Crystal, Symmetry, Theory, Remark, Lowest q = 0 optical phonon frequency ν_opt (minus sign if imaginary) [cm-1]
hexagonal RbZnP, "P6_3/mmc, no. 194", MACE-MPA-0 (machine-learned potential), -, 49.32
CoCu7, Fm-3m, HSE12, not the ground state; doubtful, 105.9